Simulation summary

At the r2SCAN ΔSCF level, an O atom (neighbours Ga at 1.83 Å (which has 4 O), Ga at 1.86 Å (4 O), In at 2.27 Å (5 O); 3.31 Å from the defect) at an O vacancy (charge 0; the missing O was bonded to 3 Ga; nearest metals Ga at 1.7 Å, Ga at 2.2 Å, Ga at 2.2 Å, Ga at 3.4 Å and Ga at 3.5 Å) in amorphous In-Ga-O with In:Ga = 1:5 (remark: not checked against measurements; a learned potential made the glass; includes a lasting rearrangement of the glass) shows an O 1s BE shift vs. mean O BE of the defect-free film of 0.26 eV.